Calculated properties

Formula & Symmetry & Functional & Result \\
\hline
LaNbGa & P4/nmm & r²SCAN & wavelength of the reflectance dip 660 nm; reflectance at the dip 50 % \\
Sc$_{4}$HfCu$_{5}$ & P4/mmm & r²SCAN & plasma frequency 4.58 eV; RMS Fermi velocity 4.48 ×10⁵ m/s; ρ$_{0λ}$ product 11.1 ×10⁻¹⁶ Ω m²; min. plasma freq. 4.13 eV; Drude plasma energy (maximum over directions) 4.79 eV; ρ × λ (best axis) 10.1 ×10⁻¹⁶ Ω m² \\
YPdAg & Cmcm & r²SCAN & 44 component of the elastic stiffness tensor in Voigt notation 19.8 GPa; 55 component of the elastic stiffness tensor in Voigt notation 44.9 GPa; 66 component of the elastic stiffness tensor in Voigt notation 42.0 GPa \\
PuHCl$_{2}$ & R3m & r²SCAN+rVV10 & magnitude of m$_{s}$(Pu) with SOC 4.09 μB; net μ$_{spin}$ (SOC) 4.84 μB per formula unit \\